Computed values

CoAl3O6 [Pc]; DFT-r2SCAN; theoretical density: 4.61 g/cm3; ΔE vs. competing phases: 13 meV/atom; E_coh: 6.05 eV/atom
FeNb2O7 [P2/c]; r2SCAN+U+rVV10; theoretical density: 5.23 g/cm3; ΔE vs. competing phases: 130 meV/atom
Er2LuC2 [P2_1/m]; DFT-r2SCAN; theoretical density: 9.26 g/cm3; ΔE vs. competing phases: 11 meV/atom; DOS at the Fermi level: 0.06 per eV per atom
CaFeIn3O4 [Cm]; DFT-r2SCAN; theoretical density: 6.61 g/cm3; ΔE vs. competing phases: 61 meV/atom; E_coh: 4.51 eV/atom
NbMn2 [I4/mmm], no spin; r2SCAN+rVV10; theoretical density: 8.63 g/cm3; E_coh: 4.20 eV/atom; DOS at the Fermi level: 1.291 per eV per atom
SnSiF [P2/c]; r2SCAN+rVV10; theoretical density: 4.69 g/cm3; ΔE vs. competing phases: 92 meV/atom; E_coh: 4.38 eV/atom; DOS at the Fermi level: 0.19 per eV per atom
SrSc2O2 [P2_1]; DFT-r2SCAN; theoretical density: 3.42 g/cm3; ΔE vs. competing phases: 50 meV/atom; E_coh: 5.63 eV/atom; DOS at the Fermi level: 0.29 per eV per atom
Hf4PtSi5 [P4/m]; DFT-r2SCAN; theoretical density: 10.70 g/cm3; ΔE vs. competing phases: 209 meV/atom; E_coh: 6.10 eV/atom; DOS at the Fermi level: 0.66 per eV per atom
TiGeMoS4 [P1]; r2SCAN+rVV10; theoretical density: 4.29 g/cm3; ΔE vs. competing phases: 73 meV/atom; DOS at the Fermi level: 0.17 per eV per atom
InTi4O4 [C2/m]; DFT-r2SCAN; theoretical density: 5.92 g/cm3; E_coh: 6.06 eV/atom; DOS at the Fermi level: 0.188 per eV per atom
LaGaTe3 [Cmcm]; r2SCAN+rVV10; theoretical density: 5.88 g/cm3; ΔE vs. competing phases: 135 meV/atom; E_coh: 3.97 eV/atom; vs measured: LaGaTe3 (hexagonal): density 6.41 g/cm³ (X-ray density)
PdVSe2 [C2/m]; DFT-r2SCAN; theoretical density: 7.23 g/cm3; ΔE vs. competing phases: 149 meV/atom; E_coh: 4.06 eV/atom; DOS at the Fermi level: 0.67 per eV per atom
In5As11O24 [C2]; r2SCAN+rVV10; theoretical density: 5.33 g/cm3; ΔE vs. competing phases: 33 meV/atom; E_coh: 4.34 eV/atom
Fe2TiO5 [Cc]; r2SCAN+U; theoretical density: 4.73 g/cm3; ΔE vs. competing phases: 23 meV/atom; vs measured: Fe2TiO5 (pseudobrookite, Cmcm): density 4.4 g/cm³
Sr2SnGe [Amm2]; r2SCAN+rVV10; theoretical density: 4.85 g/cm3; ΔE vs. competing phases: 17 meV/atom; E_coh: 3.62 eV/atom; DOS at the Fermi level: 0.32 per eV per atom
LaNbO3 [P1]; DFT-r2SCAN; theoretical density: 6.50 g/cm3; ΔE vs. competing phases: 12 meV/atom; E_coh: 7.00 eV/atom
Ru2CuSn [Ama2]; DFT-r2SCAN; theoretical density: 10.33 g/cm3; ΔE vs. competing phases: 93 meV/atom; E_coh: 4.91 eV/atom; DOS at the Fermi level: 0.59 per eV per atom
Lu2B4O9 [P-1]; DFT-r2SCAN; theoretical density: 6.66 g/cm3; ΔE vs. competing phases: 26 meV/atom; E_coh: 6.95 eV/atom
In [Cmcm]; DFT-r2SCAN; theoretical density: 7.10 g/cm3; E_coh: 2.41 eV/atom; DOS at the Fermi level: 0.397 per eV per atom; vs measured: In (I4/mmm): cohesive energy 2.52 eV per atom (0 K); In (face-centred tetragonal, I4/mmm): density 7.3 g/cm³ (293.2 K)
InNb3O6 [Cmcm]; DFT-r2SCAN; theoretical density: 5.11 g/cm3; ΔE vs. competing phases: 205 meV/atom; E_coh: 6.18 eV/atom; DOS at the Fermi level: 0.17 per eV per atom
U3N5 [C2/c]; DFT-r2SCAN; theoretical density: 11.30 g/cm3; ΔE vs. competing phases: 2 meV/atom; E_coh: 6.71 eV/atom
Hf2TiO6 [P321]; DFT-r2SCAN; theoretical density: 7.96 g/cm3; E_coh: 7.44 eV/atom
La2CoSb3 [P-1]; r2SCAN+rVV10; theoretical density: 6.79 g/cm3; ΔE vs. competing phases: 245 meV/atom; E_coh: 4.44 eV/atom; DOS at the Fermi level: 0.16 per eV per atom
ZnGa2As2 [R3m]; r2SCAN+rVV10; theoretical density: 5.44 g/cm3; ΔE vs. competing phases: 67 meV/atom; E_coh: 3.06 eV/atom; DOS at the Fermi level: 0.12 per eV per atom